Within r2SCAN+rVV10, polar orthorhombic (Pca21) Hf0.5Zr0.5O2 with Se on 1.56% of the anion sites (stress-free, one quasi-random Hf16Zr16O63Se cell, single domain, axis 1 the long one and 3 along the polarization as counted from fluorite) (remark: not checked against measurements) is found to have a piezoelectric constant e33 of -1.42 C/m², a piezoelectric constant e31 of -1.52 C/m², a piezoelectric constant e32 of -1.46 C/m², a piezoelectric constant e15 of -0.15 C/m² and a piezoelectric constant e24 of 0.66 C/m².
Within PBEsol, wurtzite ZnO with Sc on 8.33% of the cation sites and compensating vacancies on 4.17% of the cation sites (stress-free, one quasi-random Zn42Sc4O48 cell, single domain) (remark: not checked against measurements; functionals disagree widely) is found to have a piezoelectric constant e33 of 3.15 C/m².
Within r2SCAN, polar orthorhombic (Pca21) ZrO<sub>2</sub> with Sr on 6.25% of the cation sites and Ta on 12.5% of the cation sites (stress-free, one Zr<sub>26</sub>Ta<sub>4</sub>Sr<sub>2</sub>O<sub>64</sub> SQS, monodomain, 1 = long axis, 3 = polarization direction with fluorite as the nonpolar reference) (remark: not checked against measurements) is found to have a piezoelectric constant e33 of -1.47 C/m², a piezoelectric constant e31 of -2.84 C/m², a piezoelectric constant e32 of -2.32 C/m², a piezoelectric constant e15 of -0.28 C/m² and a piezoelectric constant e24 of 0.95 C/m².
Within PBEsol, polar orthorhombic (Pca21) Hf0.75Zr0.25O2 with Ti on 6.25% of the cation sites (stress-free, one quasi-random Hf23Zr7Ti2O64 cell, single domain, axis 1 the long one and 3 along the polarization as counted from fluorite) (remark: not checked against measurements) is found to have a piezoelectric constant e33 of -1.55 C/m², a piezoelectric constant e31 of -2.14 C/m², a piezoelectric constant e32 of -1.77 C/m², a piezoelectric constant e15 of -0.39 C/m² and a piezoelectric constant e24 of 0.73 C/m².